Formula  Symmetry  Method  Remark  Enthalpy of mixing ΔH_mix from the R-3m end members CoAg and CoPd [meV/atom]
Co4Ag3Pd intermetallic  R-3m  GGA-PBEsol  doubtful: the cell and its end members may not have kept one structure  9.857